Simulation summary

We ran r2SCAN on the Cl interstitial (Cl_i) in anatase (titania) (in the lowest form on its migration path) (remark: a rival form or path lies close; not checked against measurements) and found that its lowest principal value of the elastic dipole (positive if it expands the crystal) (charge +1, Fermi level at the valence band top) is 11.2 eV, its middle principal value of the elastic dipole (positive if it expands the crystal) (charge +1, Fermi level at the valence band top) is 13.8 eV and its highest principal value of the elastic dipole (positive if it expands the crystal) (charge +1, Fermi level at the valence band top) is 25.6 eV.
We ran LC-ωPBE-D3(BJ)/SMD//B3LYP-D4 on the oxidative attack of aqueous peroxyacetic acid on the Si–Ge bond of the Si(OSiH3)3-GeH3 cluster used to model SiGe below its native oxide (3 further explicit waters, etchant at 1 mol/L, multistep oxidation) (remark: this method missed its lab check; the change with temperature is unreliable; ωB97M-V's barriers for Ge and SiGe are far above those from measured etch rates) and found that its log10 of the Eyring rate per bond in s⁻¹ (80 °C, 1 mol/L of etchant) is -3.9.